Simulation summary

amorphous InGaZnO4 (cooled at 3 K/ps), O atom (bonded to 1 Ga and 3 Zn; 3.44 Å from the defect) at an O vacancy (charge 0; the missing O was bonded to 2 In and 1 Zn; nearest metals In at 1.8 Å, In at 1.9 Å, Zn at 2.0 Å, Ga at 3.0 Å and Zn at 3.4 Å) by r2SCAN (remark: not checked against measurements; a learned potential made the glass; with the core hole its sign may differ) -> initial-state O 1s binding-energy shift (relative to its element's mean in the defect-free film) 0.57 eV, initial-state O 1s binding-energy shift (relative to the same atom without the defect) -0.14 eV
α-cristobalite SiO2(101) with 4.9 NH2 per nm², band of the N-H stretch of NH bonded to Hf and Si (one mode per cell) at the reacting site after the step N-H* + Hf(NEtMe)4 → N-Hf(NEtMe)3* + HNEtMe, 1.6 nm² cell by r2SCAN+rVV10 (remark: one of several forms of this termination; the product may have lower forms) -> mean length of the stretching bonds 1.019 Å, Cartesian force constant between the bond's two atoms (along the bond) 39.8 eV/Å²